First-principles data

Σ51 (772)[1-10] symmetric tilt grain boundary in bcc Ta; DFT (r2SCAN) (remark: not checked against measurements; may depend on the cell's size); work of separation to the crystal's plain, relaxed faces: 4.26 J/m²
a free-standing (001) film of 8 cation layers cut from polar orthorhombic (Pca21) HfO2, polar axis c, with 1 × (OH⁻ added on the positive face and H⁺ added on the negative face) per 26 Å² cell; r2SCAN+rVV10 (remark: not checked against measurements; sensitive to the arrangement of H); vacuum level at the polarization's positive face minus that at its negative face: 0.27 eV
gas-phase dissociative electron attachment e⁻ + CoCp(CO)(N2) → CoCp(N2)⁻ + CO; PBE0-D3(BJ)//ωB97X-D3(BJ) (remark: not checked against measurements; the double hybrid and the other functionals disagree; a ground state's spin is unsure); thermochemical threshold energy at 0 K: 0.70 eV
organosilicate glass (SiCOH) with CH2 as a quarter of its bridges (modelled as Si32C16O48H32), one Kr atom, at one cell's bottleneck, in a ring of 8 Si, 2 C and 6 O atoms, centred 1.7 Å from the nearest atom of the undisturbed glass, closest contact Kr to H 2.77 Å; r2SCAN+rVV10 (remark: the glass is a bond-switching model); length of the hop over the barrier: 7.6 Å; largest net move of an atom of the glass in the hop over the barrier: 0.2 Å; barrier of that single hop from its shallower side (at coarser settings): 0.93 eV; barrier of that single hop from its deeper side (at coarser settings): 1.16 eV
gas-phase reaction MoOCl4 + SiF(OH)(OSiH3)2 → Mo(OSiF(OSiH3)2)(OH)Cl4, second reactant: a molecular model of a silanol beside a fluoride; surface modeled: silica; r2SCAN-D4//ωB97X-D3(BJ) (remark: not checked against measurements); reaction enthalpy at 298 K: 24.7 kJ/mol
one Mn atom on free-standing monolayer h-BN with a single B vacancy, at 2% biaxial tension, where it lands; r2SCAN+rVV10 (remark: this method missed its lab check); distance from the sheet's mid-plane: 0.89 Å
CF3C(O)2CHC(O)O(a) → CF3C(O)2CHCO(a) + O(a) on the Cu(111) facet; harmonic transition-state theory on RPBE//rev-vdW-DF2; log10 of the forward rate constant in s⁻¹ (200 °C): 6.8; log10 of the forward rate constant in s⁻¹ (300 °C): 8.0; log10 of the forward rate constant in s⁻¹ (400 °C): 8.9; log10 of the backward rate constant in s⁻¹ (300 °C, per site at unit coverages): 7.4
Al (#225), vacancy-mediated jump of one Cr solute atom into an adjacent vacant Al site, jump vector (0, 0.5, 0.5) in fractional coordinates, jump length 2.83 Å; RPBE + a wind-force scattering model (remark: the same calculation in r2SCAN missed its lab check; the functionals differ widely); electron-wind coefficient K, the wind's effective charge times the resistivity (negative if pushed along the electron flow) (current along the jump): -372 μΩ cm
HCl(ads) on Mo(110); RPBE//rev-vdW-DF2 (remark: the same calculation in rev-vdW-DF2 missed its lab check; some starts fell apart, so it may be short-lived); adsorption energy (negative if bound): 0.06 eV
pair of neutral P and Se atoms in vacuum, lowest electronic state obtained, classical binary collision, repulsive part of the potential only, energy in the centre-of-mass frame; scalar-relativistic PBE0 (remark: not checked against measurements); momentum-transfer cross section (at 100 eV): 3.58 Å²; momentum-transfer cross section (at 300 eV): 2.05 Å²; momentum-transfer cross section (at 1000 eV): 1.02 Å²; momentum-transfer cross section (at 3000 eV): 0.479 Å²
hydrogen-passivated silicon (001) 2×1 surface at +1.5% strain parallel to the surface, reaction Si2H6(g) + H* → SiH3* + SiH4(g) (exchange with a surface group; the molecule's Si atom gives one of its own H atoms to the leaving group, and takes the surface's) at a surface Si atom, 2.44 nm² simulation cell; rev-vdW-DF2//r2SCAN+rVV10 (remark: not checked against measurements); activation barrier (from the adsorbed state): 1.78 eV; transition-state energy (relative to the separated reactants): 1.41 eV; reverse barrier (from an intermediate): 1.88 eV; overall barrier (largest rise from any state to a later one, desorption included): 1.78 eV
ring-opening step cyclo[CCCCHCHCH]* -> CCHCHCHCC* on the Rh(211) surface; harmonic transition-state theory on r2SCAN+rVV10//rev-vdW-DF2 (remark: the same calculation in rev-vdW-DF2 missed its lab check on barriers; the barrier may be too low, as DFT didn't follow the whole path; the slab's lower magnetic state isn't used); log10 of the forward rate constant in s⁻¹ (200 °C): 8.1; log10 of the forward rate constant in s⁻¹ (300 °C): 8.9; log10 of the forward rate constant in s⁻¹ (400 °C): 9.5; log10 of the backward rate constant in s⁻¹ (300 °C): 2.2